Simulation summary

## nitrogen dangling bond with two Si neighbours and one Ga neighbour plus an added F atom, near the interface of Si3N4 grown on the polar faces of GaN, GaN(0001)/a-Si3N4, Ga face, interface 1, distance 1.4 Å into a-Si3N4
DFT-HSE06 results
remark: one site in one model; the carrier is trapped on other atoms nearby; the site was built around H, so may be tight; a lower structure may be missing; not checked against measurements
energy gained by binding F, relative to interstitial F 4.7 Å into a-Si3N4, for EF at the GaN valence-band edge: 0.49 eV

## an N dangling bond (backed by two Si and one Al) with added F near the interface of Si3N4 on the polar faces of Al0.25Ga0.75N, 1.1 Å into the amorphous Si3N4 from interface 1, the metal face, (0001), of Al0.25Ga0.75N against Si3N4
DFT-HSE06 results
remark: one site in one model; the carrier is trapped on other atoms nearby; the site was built around H, so may be tight; a lower structure may be missing; a nearby site is lower; a lower state of another sort isn't counted; not checked against measurements
energy gained by binding F, relative to interstitial F 4.7 Å into a-Si3N4, for EF at the Al0.25Ga0.75N valence-band edge: 0.72 eV